[DFT-PBEsol] Cu2MoO5 (C2/m): DOS near E_F (about ±0.4 eV) = 0.335 states/eV per atom, spin polarisation of the electronic states near the Fermi level = -18.76 %, largest atomic spin magnetic moment = 0.401 Bohr magnetons
[DFT (r2SCAN)] Cs2SrMgBr6 (Fm-3m), La substituting for Sr, 25% La: total spin magnetic moment of the cell = 1 Bohr magnetons, largest atomic spin magnetic moment = 0.460 Bohr magnetons